Formula	Symmetry	Functional	Remark	Result	experiment
Lu2ReAl3	P63/mmc	the RPA on formation and cohesion (on r2SCAN's orbitals)	-	energy of formation from the elements within the RPA -0.47 eV atom⁻¹; E_coh (RPA) 4.74 eV atom⁻¹	-
Ni2GaAl	Fm-3m, no. 225	the RPA on formation and cohesion (on r2SCAN's orbitals)	-	energy of formation from the elements within the RPA -0.48 eV atom⁻¹; E_coh (RPA) 4.10 eV atom⁻¹	-
Ti2Re	P-3m1, no. 164	the RPA on formation and cohesion (on r2SCAN's orbitals)	from hcp Ti	energy of formation from the elements within the RPA -0.29 eV atom⁻¹	-
CaScAl	I4/mmm, no. 139	the RPA on formation and cohesion (on r2SCAN's orbitals)	-	energy of formation from the elements within the RPA -0.16 eV atom⁻¹; E_coh (RPA) 3.06 eV atom⁻¹	-
La2N3H3	P-1, no. 2	the RPA on formation and cohesion (on r2SCAN's orbitals)	-	energy of formation from the elements within the RPA -0.82 eV atom⁻¹	-
YZrRe4	P63mc, no. 186	the RPA on formation and cohesion (on r2SCAN's orbitals)	from hcp Zr	energy of formation from the elements within the RPA -0.28 eV atom⁻¹	-
reidite-type HfSiO4	-	the RPA on formation and cohesion (on r2SCAN's orbitals)	-	energy of formation from the elements within the RPA -3.39 eV atom⁻¹; E_coh (RPA) 6.83 eV atom⁻¹	HfSiO4 (hafnon (zircon structure), I41/amd): formation enthalpy = -2050.6 kJ/mol (298 K, drop solution calorimetry)
C15 ZrZn2	Fd-3m, no. 227	the RPA on formation and cohesion (on r2SCAN's orbitals)	from hcp Zr	energy of formation from the elements within the RPA -0.28 eV atom⁻¹	formation enthalpy = -148 kJ/mol (298 K)